Calculated properties

crystal; case; theory; remark; result
Mo(N(CH3)2) adsorbed on Mo(321); -; rev-vdW-DF2; -; "net Bader charge on the adsorbate -0.31 e; work function change on adsorption (one adsorbate per 1.11 nm²) -0.52 eV; highest harmonic wavenumber of the adsorbate 2957 cm-1"
Ru(PF3)4 adsorbed on Ru(0001) precovered with 3.8 N per nm²; 1.59 nm² cell; rev-vdW-DF2; an adsorbed state may be short-lived; "net Bader charge on the adsorbate -0.37 e; work function change on adsorption 0.01 eV; highest harmonic wavenumber of the adsorbate 873 cm-1"
dried amorphous SiO2 with strained, exposed Si sites, 1.4 free OH/nm² and adsorbed MoCl5; intact molecule, surface coverage 0.69 nm^-2; r2SCAN+rVV10; "one small patch, and a learned potential made the glass; the surface is metastable, as it has a lower form; at best metastable, as a reacted form is lower in r2SCAN+rVV10"; "net Bader charge on the adsorbate -0.01 e; vacuum level shift on adsorption -0.20 eV; magnitude of the adsorbate's Hirshfeld spin moment 0.98 μB"